Computed values

According to HSE06 on r²SCAN geometries, a Zn atom (bonded to 4 O; 3.68 Å from the defect) at interstitial H (charge +1; as a hydroxyl; nearest metals In at 2.5 Å, Zn at 2.6 Å, Zn at 2.8 Å, Ga at 2.9 Å and Zn at 3.2 Å) in InGaZnO4 in a low-density amorphous state at 5.53 g/cm³ (remark: such values missed their lab check; a learned potential made the glass) has a C_Q (e²qQ/h) of ⁶⁷Zn of -27.7 MHz.